Computed values

Compound, Case, Functional, Remark, Result
"ZrO2(001) (monoclinic, clean surface)", "ordered monolayer of the carboxylic acid C7H6O2 (R-COOH → RCOO* + H*, R = phenyl, H* on a surface anion)", optB88-vdW on rev-vdW-DF2 geometries, "not checked against measurements; the surface may rebuild to a lower form; a small difference, which magnifies errors; at one density or more, includes a rearrangement of the surface", differential reaction energy per molecule from 2.48 to 3.73 molecules/nm² (negative = favorable) -2.6 eV
clean Rh(111), "ordered monolayer of the alcohol C12H26O (R-OH → RO* + ½ H2, R = dodecyl)", r²SCAN+rVV10 on rev-vdW-DF2 geometries, "not checked against measurements; a small difference, which magnifies errors", differential reaction energy per molecule from 4.02 to 4.60 molecules/nm² (negative = favorable) -1.3 eV; differential reaction energy per molecule from 4.60 to 5.36 molecules/nm² (negative = favorable) 0.0 eV